Computed values

GGA-PBEsol predicts that tetragonal At2 Cs2 O1 Rb2 in I4/mmm, #139 has a calculated energy gap of 0.98 eV.

r²SCAN gives the orthorhombic Co1 Si1 Zr1 (1 0 0) surface in Pnma, #62 (film thickness 12.8 Å) a mean distance to the closest neighbouring atom of 2.402 Å, a slab thickness between the outermost nuclei of 12.31 Å and a minimum distance between any two atoms of 2.183 Å.